First-principles data

Q: What does HSE06 on r2SCAN geometries give for an In atom (bonded to 6 O; to 5 O without the defect; 2.69 Å from the defect) at interstitial H (charge +1; as a hydroxyl; nearest metals Ga at 2.5 Å, Ga at 2.6 Å, In at 2.6 Å, In at 2.7 Å and In at 2.7 Å) in melt-quenched amorphous InGaZnO₄ (quench rate 3 K/ps) (remark: such values missed their lab check, which had only other elements; a learned potential made the glass; the sign means little, as η is near 1)?
A: The ¹¹⁵In C_Q is -303 MHz.